Simulation summary

| Formula | Symmetry | Functional | Remark | Magnetic moment [μB/atom] |
|---|---|---|---|---|
| CoMg₂Se₃ | P3̄m1, trigonal | r2SCAN+rVV10 | the magnetic order is undecided | 0.00 |
| LiLuN₄O₁₂ | P1, triclinic | HSE06 | - | 0.00 |